| compound | space group | case | method | substitution energy [eV] |
|---|---|---|---|---|
| A15 AuTa3 | Pm-3n, cubic | Be_Au, 1 out of 8 | r2SCAN+SOC | 0.37 |